Calculated properties

scalar-relativistic ωB97M-V gives a two-atom system of uncharged H and P in free space (lowest electronic state found, head-on collision, vs. center-of-mass energy) (remark: not checked against measurements) a distance of closest approach (at 1000 eV) of 0.1138 Å and a distance of closest approach (at 3000 eV) of 0.0518 Å. scalar-relativistic MP2 gives a two-atom system of uncharged Ge and Ta in free space (lowest electronic state found, head-on collision, vs. center-of-mass energy) (remark: not checked against measurements; lacks spin-orbit coupling, which matters here) a distance of closest approach (at 1 eV) of 1.819 Å, a distance of closest approach (at 3 eV) of 1.745 Å, a distance of closest approach (at 10 eV) of 1.595 Å, a distance of closest approach (at 30 eV) of 1.382 Å and a distance of closest approach (at 100 eV) of 1.120 Å. scalar-relativistic Hartree-Fock gives a two-atom system of uncharged Rb and Sn in free space (lowest electronic state found, head-on collision, vs. center-of-mass energy) (remark: not checked against measurements) a distance of closest approach (at 1 eV) of 2.560 Å, a distance of closest approach (at 3 eV) of 2.325 Å, a distance of closest approach (at 10 eV) of 1.921 Å, a distance of closest approach (at 30 eV) of 1.570 Å, a distance of closest approach (at 100 eV) of 1.218 Å and a distance of closest approach (at 300 eV) of 0.939 Å. scalar-relativistic ωB97M-V predicts that a two-atom system of uncharged Sc and Rb in free space (lowest electronic state found, head-on collision, vs. center-of-mass energy) (remark: not checked against measurements) has a distance of closest approach (at 1000 eV) of 0.555 Å and a distance of closest approach (at 3000 eV) of 0.3832 Å.